{"formula": "breakdown of CCCCC already adsorbed on rhodium (211) into CCC* and C2*", "xc": "r2SCAN+rVV10//rev-vdW-DF2", "remark": "the same calculation in rev-vdW-DF2 missed its lab check; the slab's lower magnetic state isn't used", "energy barrier for the surface reaction from the adsorbed initial state [eV]": 1.02}
{"formula": "the reaction CF3C(O)CC(O)CF2O* → CF2C(O)CC(CF3)O* + O* on Cu(111)", "xc": "r2SCAN+rVV10//rev-vdW-DF2", "remark": "the same calculation in rev-vdW-DF2 missed its lab check", "energy barrier for the surface reaction from the adsorbed initial state [eV]": 1.59}
{"formula": "breakdown of CH2C(C)C(C)CHCHC already adsorbed on ruthenium (0001) into CH2C(C)CCHCHC* and adsorbed C", "xc": "optB88-vdW//rev-vdW-DF2", "remark": "the same calculation in rev-vdW-DF2 missed its lab check", "energy barrier for the surface reaction from the adsorbed initial state [eV]": 1.35}
{"formula": "cleavage of the N,N'-dimethylacetamidinate ligand from adsorbed AlH(Me-amd) on Al/Ir-terminated IrAl(110) (both fragments remaining adsorbed)", "case": "Me-amd: N,N'-dimethylacetamidinate", "xc": "r2SCAN+rVV10//rev-vdW-DF2", "remark": "the same calculation in rev-vdW-DF2 missed its lab check; a bond is so stretched that an adsorbate may be little more than its pieces", "energy barrier for the surface reaction from the adsorbed initial state [eV]": 1.31}
{"formula": "Mo(OH)Cl4* → MoCl4* + OH* on the Mo/N-terminated β-Mo2N(001) surface", "xc": "rev-vdW-DF2", "remark": "this method missed its lab check", "energy barrier for the surface reaction from the adsorbed initial state [eV]": 0.87}
{"formula": "elementary step *Al(CH3CH(CH3)O)I → *Al(CH3CH(CH3)O) + *I on the Al termination of Al3Ti(110)", "xc": "RPBE//rev-vdW-DF2", "remark": "the top lies below the separated reactants or products", "energy barrier for the surface reaction from the adsorbed initial state [eV]": 0.52}
{"formula": "titanium–ligand bond scission Ti(N(CH3)2)* → Ti* + N(CH3)2* on N/Ti-terminated TiN(100)", "xc": "RPBE//rev-vdW-DF2", "remark": "an earlier saddle may be higher", "energy barrier for the surface reaction from the adsorbed initial state [eV]": 1.27}
{"formula": "*Mo(OH) → *MoO + *H on Mo5Si3(110) (Si-terminated)", "xc": "r2SCAN+rVV10//rev-vdW-DF2", "remark": "the same calculation in rev-vdW-DF2 missed its lab check; the barrier may be too low, as DFT didn't follow the whole path", "energy barrier for the surface reaction from the adsorbed initial state [eV]": 1.21}
{"formula": "CHC_ads → C2_ads + H_ads step on the Ru/Si-terminated surface of CsCl-type RuSi(110)", "xc": "RPBE//rev-vdW-DF2", "remark": "the surface itself rearranges", "energy barrier for the surface reaction from the adsorbed initial state [eV]": 1.60}
{"formula": "breakdown of CHCCC already adsorbed on molybdenum (110) into CHC* and C2*", "xc": "rev-vdW-DF2", "remark": "this method missed its lab check", "energy barrier for the surface reaction from the adsorbed initial state [eV]": 0.56}
{"formula": "reaction Mo(cyclo[CCHCHCHCHCH])* → Mo* + cyclo[CCHCHCHCHCH]* on Si-terminated hexagonal MoSi2(10-11)", "xc": "r2SCAN+rVV10//rev-vdW-DF2", "remark": "the same calculation in rev-vdW-DF2 missed its lab check; the saddle has no imaginary mode on a rigid slab", "energy barrier for the surface reaction from the adsorbed initial state [eV]": 1.96}
{"formula": "the reaction CH3CCHC* → CH2CCHC* + H* on Co(0001)", "xc": "r2SCAN+rVV10//rev-vdW-DF2", "remark": "the same calculation in rev-vdW-DF2 missed its lab check", "energy barrier for the surface reaction from the adsorbed initial state [eV]": 0.57}